BSE on r2SCAN gives Cs3F6Y in #139 a linear dichroism of the F K edge of 0.68 Mb and a depth of the F K edge's first peak under the conduction band by the Bethe-Salpeter equation of 1.3 eV.

r2SCAN predicts that the (01-12) facet of PuNi3-type Ni3Y has a work function of 3.68 eV.

AMSET without the carriers' screening of phonons (r2SCAN's bands fitted to HSE06's, with spin-orbit coupling) predicts that BiRhTe in #198 has a Seebeck coefficient with 10¹⁹ electrons per cm³ at 600 K by AMSET of -81 μV/K, a rate at which polar phonons scatter electrons in the pure crystal at 600 K of 25.3 per ps and a share of polar phonons in the pure crystal's scattering of electrons at 600 K of 91 %.

r2SCAN gives chalcopyrite AgGaSe2 in I-42d a lattice thermal conductivity in its best direction at 300 K by the Boltzmann equation in r2SCAN of 0.83 W/(m K).

r2SCAN gives the (11-3) facet of GeHo2MgO6 in #14 a surface energy of 1.51 J/m2.

r2SCAN+rVV10 predicts that AlCuGeS4 in #82 has a volume of 19.7 Å³/atom.

HSEsol, of the electrons alone, at long wavelengths predicts that kesterite Ag2ZnGeS4 in I-4 has a refractive index of 2.456 and a birefringence of 0.045.

PBEsol, with independent particles gives CuIn2Sc in #63 (gap: HSE06, wavelength: 365, period: 100, width: 30, height: 150) a film's refractive index n at 365 nm of 2.58 and a film's extinction coefficient k at 365 nm of 3.38.